Simulation summary

Crystal  Symmetry  Functional  Modulus of rigidity [GPa]  Elastic modulus [GPa]  measured
Ω-MoU2  -  LDA  96  249  -
Sr3MgSi2O8 (tristrontium magnesium disilicate)  C2/c, #15  r2SCAN  65  163  -
Pt2InSbSe2  P21  r2SCAN  52  135  -
Co6Mn2TiSi3  Immm, #71  r2SCAN  125  316  -
Hg3Te2S  Imm2, #44  r²SCAN+rVV10  13  36  -
MgGeN2 (magnesium germanium nitride)  Pmc2_1, #26  r2SCAN  87  221  -
Ir2HfB2  Cc, #9  r2SCAN  137  352  -
Al3Cu  P4/mmm, #123  PBEsol  53  135  -
BeAlB  F-43m  r2SCAN  141  321  -
V3GaK2O10  Pna2_1, #33  r²SCAN+U  35  90  -
SnHgK2  Cmcm, #63  r2SCAN  8  21  -
V3Tl2O7  C2/m, #12  r²SCAN+U  12  31  -
Rb3Bi2SbF12  Pna21  r2SCAN  16  41  -
α-bismuth(III) oxide  P2_1/c, #14  r²SCAN+rVV10  33  86  Bi2O3 (β (tetragonal)): Young's modulus = 90 GPa (490 nm film on fused quartz, (021) oriented, nanoindentation)
AcSeS  Pnma, #62  r2SCAN  39  97  -
K3Mn2O8  R-3m  PBEsol  15  37  -